lone Ir adatom on an Mn-doped Ir(111) surface (1/4 of top-layer sites substituted)
functional: GGA-PBEsol
remark: not checked against measurements; the added element's arrangement is assumed
surface migration energy by the hopping mechanism, easiest direction: 0.490 eV

α-quartz silica, vacancy–C defect pair ($\mathrm{v_{O}}$–$\mathrm{C_{Si}}$), charge -1, spin 1/2, about C1 symmetry, nucleus: Si with 3 O at 1.61 to 1.65 Å and 1 C at 1.87 Å, 1.87 Å from the atom with the most spin
functional: DD-PBE0 on HSE06 geometries
site spin magnetisation (Voronoi-cell integration): 0.040 electrons